First-principles data

SG4 run on Ca3Ir4Sn4 in I-43m, (001) surface, 8.0 Å film finished: density of electronic states g(E) within roughly 0.2 eV on either side of the Fermi level = 0.722 states/eV per atom
LDA run on YCu4 in I4/mmm, (001) surface, 6.7 Å film finished: density of electronic states g(E) within roughly 0.2 eV on either side of the Fermi level = 0.426 states/eV per atom
r2SCAN+rVV10 run on Cu4Ni4Pd in #139, (001) slab, 7.1 Å film finished: density of electronic states g(E) within roughly 0.2 eV on either side of the Fermi level = 0.656 states/eV per atom, maximum local spin moment = 0.774 Bohr magnetons
rVV10 run on Ta4WSe10 in Cm, sheet, 1 layer finished: density of electronic states g(E) within roughly 0.2 eV on either side of the Fermi level = 0.554 states/eV per atom
r2SCAN run on AgCoY2 in #123, (110) slab, 4.7 Å film finished: density of electronic states g(E) within roughly 0.2 eV on either side of the Fermi level = 1.001 states/eV per atom, spin polarization near EF = -18.41 %, maximum local spin moment = 1.316 Bohr magnetons
PBEsol run on Sc2AsSe in #166, (11-20) slab, 3.8 Å film finished: density of electronic states g(E) within roughly 0.2 eV on either side of the Fermi level = 0.701 states/eV per atom
PBEsol run on Al5NiSc3 in #189, (10-10) slab, 11.6 Å film finished: density of electronic states g(E) within roughly 0.2 eV on either side of the Fermi level = 0.692 states/eV per atom
v2-sregTM run on CoMn in #51, (100) slab, 9.7 Å film finished: density of electronic states g(E) within roughly 0.2 eV on either side of the Fermi level = 1.252 states/eV per atom
PBEsol run on La3GeS2 in #71, (001) slab, 6.3 Å film finished: density of electronic states g(E) within roughly 0.2 eV on either side of the Fermi level = 0.514 states/eV per atom
LDA run on Al3Cu2NiZr3 in #189, (10-10) slab, 11.2 Å film finished: density of electronic states g(E) within roughly 0.2 eV on either side of the Fermi level = 0.731 states/eV per atom
PBEsol run on Pd7Mn3 in #12, (100) slab, 13.6 Å film (remark: not the ground state) finished: density of electronic states g(E) within roughly 0.2 eV on either side of the Fermi level = 0.825 states/eV per atom, spin polarization near EF = -2.54 %, maximum local spin moment = 4.129 Bohr magnetons
PBEsol run on RuMo5Nb6 in #71, (001) slab, 6.8 Å film finished: density of electronic states g(E) within roughly 0.2 eV on either side of the Fermi level = 1.249 states/eV per atom
PBEsol run on AlNiHf4 in #124, (101) slab, 4.1 Å film finished: density of electronic states g(E) within roughly 0.2 eV on either side of the Fermi level = 1.081 states/eV per atom
TASK run on AlCo2Fe2 in #166, (0001) slab, 12.4 Å film finished: density of electronic states g(E) within roughly 0.2 eV on either side of the Fermi level = 0.551 states/eV per atom, spin polarization near EF = -42.92 %, maximum local spin moment = 3.140 Bohr magnetons
HISS run on ZnPd5Pt4 in #47, (110) slab, 9.0 Å film finished: density of electronic states g(E) within roughly 0.2 eV on either side of the Fermi level = 0.706 states/eV per atom
TM run on IrFe4 in #87, (110) slab, 13.7 Å film finished: density of electronic states g(E) within roughly 0.2 eV on either side of the Fermi level = 0.949 states/eV per atom, spin polarization near EF = -2.39 %, maximum local spin moment = 2.992 Bohr magnetons
LDA run on Ge2Te3 in R-3m, (11-20) surface, 10.1 Å film finished: density of electronic states g(E) within roughly 0.2 eV on either side of the Fermi level = 0.447 states/eV per atom
PBEsol run on PtNi2, (001) film, about 11 Å thick, with Cu for the outermost Ni finished: density of electronic states g(E) within roughly 0.2 eV on either side of the Fermi level = 1.465 states/eV per atom, spin polarization near EF = -58.93 %, maximum local spin moment = 0.749 Bohr magnetons
r2SCAN run on Pt3CoFe2, (010)-oriented slab, about 11 Å thick ({110} on the underlying tetragonal axes), with Ru for the outermost Fe finished: density of electronic states g(E) within roughly 0.2 eV on either side of the Fermi level = 0.676 states/eV per atom, spin polarization near EF = -46.30 %, maximum local spin moment = 3.381 Bohr magnetons
PBEsol run on cerium dicarbide, (110)-oriented slab, about 10 Å thick, with Sr for the outermost Ce finished: density of electronic states g(E) within roughly 0.2 eV on either side of the Fermi level = 0.977 states/eV per atom, spin polarization near EF = 34.26 %, maximum local spin moment = 0.279 Bohr magnetons
PBEsol run on HfTi2N2 in Immm finished: density of electronic states g(E) within roughly 0.2 eV on either side of the Fermi level = 0.385 states/eV per atom
HSE06 run on CuIrZr in #63, (100) slab, 6.3 Å film finished: density of electronic states g(E) within roughly 0.2 eV on either side of the Fermi level = 0.465 states/eV per atom
HSE03 run on CrSc2C2 in #12, (001) slab, 22.0 Å film finished: density of electronic states g(E) within roughly 0.2 eV on either side of the Fermi level = 0.481 states/eV per atom
TM run on IrHfCa in #129 finished: density of electronic states g(E) within roughly 0.2 eV on either side of the Fermi level = 1.078 states/eV per atom